melt-quenched amorphous In21.8Ga7.5Sn6Zn4.4O60.3 by r2SCAN+rVV10 (remark: a learned potential made the glass) => ρ 6.455 g/cm3, Young's modulus 112 GPa, mean cationic coordination number ⟨CN⟩ 5.37, mean bond length 2.089 Å, energy of formation ΔEf -1.80 eV atom⁻¹
melt-quenched amorphous Si17Ba8.1Al5.9Zr5.9O63 by DFT-r2SCAN (remark: a learned potential made the glass) => static relative permittivity 9.41
melt-quenched amorphous Ta23.8La4Al2.7O69.5 by r2SCAN+rVV10 (remark: a learned potential made the glass) => ρ 7.034 g/cm3, Young's modulus 81.9 GPa, mean cationic coordination number ⟨CN⟩ 5.68, mean bond length 2.039 Å, energy of formation ΔEf -3.14 eV atom⁻¹
melt-quenched amorphous Sn19.8Ga8.4In5.1Zn3.3O63.3 by DFT-r2SCAN (remark: a learned potential made the glass) => static relative permittivity 14.8
melt-quenched amorphous Si20.5Al15.4O64.1 by r2SCAN+rVV10 (remark: a learned potential made the glass) => ρ 2.494 g/cm3, Young's modulus 84.6 GPa, mean cationic coordination number ⟨CN⟩ 4.11, mean bond length 1.693 Å, energy of formation ΔEf -3.02 eV atom⁻¹
amorphous Ge15In15Te70 by DFT-r2SCAN (remark: a learned potential made the glass) => static relative permittivity 30.3
melt-quenched amorphous GeSbSeS (atomic ratio Ge:Sb:Se:S = 17:22:24:37) by r2SCAN with HSE06's shift (remark: a learned potential made the glass) => index of refraction (n) for 1550 nm light 2.711
melt-quenched amorphous Sn25.7Zr7.7O66.7 by r2SCAN+rVV10 (remark: a learned potential made the glass) => ρ 6.245 g/cm3, Young's modulus 126 GPa, mean cationic coordination number ⟨CN⟩ 6.04, mean bond length 2.087 Å, energy of formation ΔEf -2.17 eV atom⁻¹
melt-quenched amorphous GeTeSe (atomic ratio Ge:Te:Se = 45:16:39) by r2SCAN+rVV10 (remark: a learned potential made the glass) => ρ 4.895 g/cm3, Young's modulus 25.1 GPa, average coordination number 2.90, mean bond length 2.525 Å, energy of formation ΔEf -0.0881 eV atom⁻¹
melt-quenched amorphous Si25.8P6.5O67.7 by r2SCAN with HSE06's shift (remark: a learned potential made the glass) => computed Tauc gap 7.84 eV, index of refraction (n) for 633 nm light 1.473
melt-quenched amorphous Zr19La11.3Al10.1O38.8N20.9 by DFT-r2SCAN (remark: a learned potential made the glass) => static relative permittivity 23.1
amorphous Si77Mg14Sr9 oxide by r2SCAN with HSE06's shift (remark: a learned potential made the glass) => computed Tauc gap 6.49 eV, index of refraction (n) for 633 nm light 1.537
melt-quenched amorphous Hf29.6La5.8Zr3.1O37N24.6 by r2SCAN with HSE06's shift (remark: a learned potential made the glass) => computed Tauc gap 3.34 eV, index of refraction (n) for 633 nm light 2.398
melt-quenched amorphous AsSe (atomic ratio As:Se = 29:71) by r2SCAN with HSE06's shift (remark: a learned potential made the glass) => index of refraction (n) for 1550 nm light 2.758
melt-quenched amorphous In18.8Sn15.5Ga2.6O63.1 by r2SCAN+rVV10 (remark: a learned potential made the glass) => ρ 6.633 g/cm3, Young's modulus 118 GPa, mean cationic coordination number ⟨CN⟩ 5.71, mean bond length 2.105 Å, energy of formation ΔEf -1.79 eV atom⁻¹
melt-quenched amorphous Si21.3Ba11.8Al5O61.9 by r2SCAN with HSE06's shift (remark: a learned potential made the glass) => computed Tauc gap 5.92 eV, index of refraction (n) for 633 nm light 1.614
amorphous Ge27Sb20As13Se40 by r2SCAN with HSE06's shift (remark: a learned potential made the glass; this method failed a lab check: Tauc gap, between like materials) => computed Tauc gap 0.812 eV
melt-quenched amorphous Si20.3Ge13O66.7 by DFT-r2SCAN (remark: a learned potential made the glass) => static relative permittivity 4.35
melt-quenched amorphous SiC:H (44 at.% Si, 31 at.% C and 25 at.% H, mass density 2.087 g cm⁻³) by DFT-r2SCAN (remark: a learned potential made the glass) => static relative permittivity 8.55
melt-quenched amorphous Si16.5Al13.6Y6.6O63.3 by DFT-r2SCAN (remark: a learned potential made the glass) => static relative permittivity 7.16
melt-quenched amorphous Zn14.1Ga12.8In9.9Al6O57.2 by r2SCAN with HSE06's shift (remark: a learned potential made the glass) => index of refraction (n) for 633 nm light 1.933
melt-quenched amorphous In20Zn13.2Ga9.4O57.4 by r2SCAN with HSE06's shift (remark: a learned potential made the glass) => index of refraction (n) for 633 nm light 2.072
melt-quenched amorphous GeSbTe (atomic ratio Ge:Sb:Te = 40:22:38) by r2SCAN with HSE06's shift (remark: a learned potential made the glass; this method failed a lab check: Tauc gap, between like materials) => computed Tauc gap 0.347 eV
melt-quenched amorphous Al32B8O60 by r2SCAN with HSE06's shift (remark: a learned potential made the glass) => computed Tauc gap 5.92 eV, index of refraction (n) for 633 nm light 1.650